First-principles data

At the PBE level, Y$_{3}$Ge$_{2}$F (P-4m2, #115) shows a density of states within about 0.4 eV of the Fermi level of 0.658 states/eV per atom.
According to PBE+D3(BJ), ordered Zr$_{0.5}$Ti$_{0.5}$Se$_{2}$ (P-3m1, #164) (1 + 1 superlattice) has a density of states within about 0.4 eV of the Fermi level of 0.270 states/eV per atom.
According to rev-vdW-DF2, TiSnS$_{2}$Te$_{2}$ (P3m1, #156) has a density of states within about 0.4 eV of the Fermi level of 0.473 states/eV per atom.
According to LDA, MoGeSi (I4mm) has a density of states within about 0.4 eV of the Fermi level of 0.187 states/eV per atom.
At the PBEsol level, AlAg (Pmma) (3 + 3 superlattice) shows a density of states within about 0.4 eV of the Fermi level of 0.263 states/eV per atom.
According to PBE, rutile NbO2 (P42/mnm) has a density of states within about 0.4 eV of the Fermi level of 0.463 states/eV per atom.
At the r2SCAN level, HfMgZn$_{4}$ (F-43m, #216) (1 + 1 superlattice) (remark: doubtful) shows a density of states within about 0.4 eV of the Fermi level of 0.518 states/eV per atom.
According to PBEsol, Fe$_{4}$CoNiPt$_{2}$ (Pmmm, #47) (1 + 1 superlattice) (remark: doubtful) has a density of states within about 0.4 eV of the Fermi level of 0.948 states/eV per atom and a spin polarisation near the Fermi level of -36.04 %.
According to r2SCAN, Ti$_{4}$GaSn (P-6m2, #187) (1 + 1 superlattice) has a density of states within about 0.4 eV of the Fermi level of 0.787 states/eV per atom.
According to AM05, ordered LiTa$_{0.5}$Nb$_{0.5}$NCl (P-6m2, #187) (1 + 1 superlattice) (remark: doubtful) has a density of states within about 0.4 eV of the Fermi level of 0.430 states/eV per atom.
At the LDA level, Ni$_{2}$SnBi (P-6m2, #187) (1 + 1 superlattice) shows a density of states within about 0.4 eV of the Fermi level of 0.543 states/eV per atom.
According to PBE, VGeSi (F222, #22) has a density of states within about 0.4 eV of the Fermi level of 0.560 states/eV per atom.
According to LDA, Ta$_{2}$VN$_{3}$ (P-6, #174) (remark: doubtful) has a density of states within about 0.4 eV of the Fermi level of 0.210 states/eV per atom.
According to RPBE, ScNb (P-6m2, #187) (1 + 1 superlattice) has a density of states within about 0.4 eV of the Fermi level of 1.238 states/eV per atom.
At the PBEsol level, Fe$_{2}$Co$_{2}$PdPtNi$_{2}$ (Pmmm, #47) (1 + 1 superlattice) shows a density of states within about 0.4 eV of the Fermi level of 0.827 states/eV per atom, a spin polarisation near the Fermi level of -48.15 % and a largest spin moment on one atom of 2.849 μB.
At the WC level, TaSb$_{2}$ (tantalum diantimonide) (C2/m, #12) shows a density of states within about 0.4 eV of the Fermi level of 0.198 states/eV per atom.
According to LDA+SOC, TaNbCN (P321, #150) (1 + 1 superlattice) has a density of states within about 0.4 eV of the Fermi level of 0.385 states/eV per atom.
At the PBE level, Ni$_{7}$Si$_{4}$ (P-6m2, #187) shows a density of states within about 0.4 eV of the Fermi level of 0.504 states/eV per atom.
According to r2SCAN, NbTiN2 (P-3m1) has a density of states within about 0.4 eV of the Fermi level of 0.601 states/eV per atom.
According to PW91, SnSb (tin antimonide) (P6/mmm, #191) (1 + 1 superlattice) has a density of states within about 0.4 eV of the Fermi level of 0.544 states/eV per atom.
According to PBE, hexagonal close-packed iridium has a density of states within about 0.4 eV of the Fermi level of 1.189 states/eV per atom.
At the r2SCAN+rVV10 level, ordered LaPtSi$_{0.5}$Ge$_{0.5}$ (Pmm2, #25) (2 + 2 superlattice) shows a density of states within about 0.4 eV of the Fermi level of 0.608 states/eV per atom.
According to WC, Ru2NiPtGeSi3 (Pm) (1 + 1 superlattice) has a density of states within about 0.4 eV of the Fermi level of 0.298 states/eV per atom.
According to PBEsol, Hf$_{2}$Ti$_{2}$CN (P2, #3) (2 + 2 superlattice) has a density of states within about 0.4 eV of the Fermi level of 0.541 states/eV per atom.